{"compound": "amorphous InGaZnO₄ with a low mass density of 5.24 g cm⁻³", "system": "Zn atom (bonded to 3 O; to 4 O without the defect; 1.57 Å from the defect) at an O vacancy (charge 0; the missing O was bonded to 1 Ga and 2 Zn; nearest metals Zn at 1.4 Å, Zn at 1.6 Å, Ga at 1.6 Å, Zn at 3.5 Å and Ga at 3.6 Å)", "method": "r2SCAN", "remark": "not checked against measurements; a learned potential made the glass; with the core hole its sign may differ", "initial-state Zn 1s core-level binding energy shift relative to the Zn average in the defect-free film [eV]": 0.68, "initial-state contribution to the Zn 1s binding energy shift, referenced to the same atom with no defect present [eV]": 1.12}